DFT results

compound  case  functional  remark  result
methylated amorphous SiO$_{2}$ with 2.8 × 10¹⁴ Si-CH$_{3}$/cm² and 1.4 × 10¹⁴ OH/cm² (SiOCH model)  reaction O-H* + Ru(chd)(CO)3 → O-Ru(CO)3(chd·H)* (Ru(chd)(CO)3 = tricarbonyl(1,3-cyclohexadiene)ruthenium) at a full inhibitor layer of acetic acid (bound by AcOH + OH* → C2H3O2* + H2O; 0.7 per nm²), supercell area of 1.45 nm²  r²SCAN+rVV10  an unconfirmed saddle; one patch of a glass that a learned potential made; the slab may have a lower form  QTAIM charge of the reacting O atom at the transition state -1.56 e; QTAIM charge of the reacting H atom at the transition state 0.24 e; QTAIM charge of the reacting Ru atom at the transition state 0.93 e; QTAIM charge of the reacting C atom at the transition state -0.20 e
a-HfO$_{2}$ with a surface OH coverage of 6.7 per nm²  aniline adsorbed, 1.19 nm² surface unit cell, gas-phase pressure of 10 Pa  transition-state theory on HSE06-D3(BJ)//r²SCAN+rVV10  not checked against measurements; one patch of a glass that a learned potential made  base-10 logarithm of the equilibrium fractional coverage of the intact adsorbate at 250 °C, without reactions -0.5
MoCl$_{5}$/Mo(321) adsorption system  -  optB88-vdW//rev-vdW-DF2  the same calculation in rev-vdW-DF2 missed its lab check; some starts fell apart, so it may be short-lived  energy of adsorption (negative = exothermic) -6.90 eV; formation energy with Mo(s), HCl(g) and H$_{2}$(g) as reference states -7.92 eV
amorphous InGaZnO4  In atom (neighbours O at 2.00, 2.01, 2.03 and 2.09 Å; nearest metal Zn at 3.04 Å; 1.96 Å from the defect) at an O vacancy (charge +2; the missing O was bonded to 2 In and 1 Zn; nearest metals In at 2.0 Å, In at 2.1 Å, Zn at 2.8 Å, Zn at 3.5 Å and Ga at 3.6 Å)  HSE06 on r²SCAN geometries  such values missed their lab check, which had only other elements; a learned potential made the glass; includes a lasting rearrangement of the glass  ¹¹⁵In nuclear quadrupole coupling constant (C_Q) -345 MHz; electric field gradient asymmetry parameter 0.33
reaction RuO(Cp)* → Ru(Cp)* + O* on Ru(10-15)  -  optB88-vdW//rev-vdW-DF2  the same calculation in rev-vdW-DF2 missed its lab check  E$_{TS}$ − E$_{IS}$, with the adsorbed reactant as initial state 0.12 eV
Si-I  H interstitial next to the Fe interstitial, charge +2, spin 3/2, about Cs symmetry, nucleus: Si with 4 Si at 2.35 to 2.41 Å and 1 Fe at 2.77 Å, 2.77 Å from the atom with the most spin, mean of 2 alike  HSE06 hybrid DFT  the isotropic part lacks core polarization  Si-29 contact hyperfine constant -5.29 MHz; anisotropic ²⁹Si hyperfine constant b (A∥ = a + 2b) -0.42 MHz
the aqueous oxidation of the Ge-Ge bond of GeH(OH)2-GeH3 (a cluster model of germanium) by HO2⁻  3 further explicit waters, etchant at 1 mol/L, multistep oxidation  ωB97M-V/C-PCM//B3LYP-D4  this method missed its lab check; probably too high, as this functional overestimates saddles with a long O-O bond; ωB97M-V's barriers for Ge and SiGe are far above those from measured etch rates  largest free energy barrier at 25 °C measured from the reactants or any preceding minimum 67.9 kJ/mol; log₁₀(k$_{TST}$/s⁻¹) per bond (25 °C, [etchant] = 1 M) 0.9
gaseous WOCl4  10 Pa in 100 Pa of N2  unimolecular rate theory on r²SCAN-D4//PBE0-D3(BJ)  the same calculation in ωB97M-V missed its lab check on main-group rates  log10 of an upper bound on the summed rates of all one-step unimolecular decomposition channels in s⁻¹ at 100 °C -24.6; log10 of an upper bound on the summed rates of all one-step unimolecular decomposition channels in s⁻¹ at 200 °C -15.8; log10 of an upper bound on the summed rates of all one-step unimolecular decomposition channels in s⁻¹ at 300 °C -10.2; log10 of an upper bound on the summed rates of all one-step unimolecular decomposition channels in s⁻¹ at 400 °C -6.5; T(k$_{tot}$,upper = 0.01 s⁻¹) for one-step unimolecular decomposition 600 °C